crystal; space group; system; method; remark; fault energy per unit area [mJ/m²]
InP; F-43m; antiphase boundary on (112), after sliding sideways from the ideal structure, mean of two inequivalent boundaries; HSE06 on r2SCAN geometries; "not checked against measurements; the two boundaries charge each other, so it depends on their spacing"; 770